First-principles data

1. strontium silver aluminum silicide SrAgAl$_2$Si (Imm2), (010) facet, 8.8 Å slab: vdW-DF-C09 work function 3.35 eV